The (11-20) facet of Cu2 Ni1 Pd1 (R-3m, #166) (5.2 Å thick layer) was studied in AM05 (remark: doubtful: it includes the strain energy of another functional's geometry), where its surface energy equals 2.32 J/m². Within optPBE-vdW, the (100) surface of TiFe2Co5 (I4/mmm) (9.6 Å film) (remark: doubtful: it includes the strain energy of another functional's geometry) is found to have a surface energy of 2.33 J/m².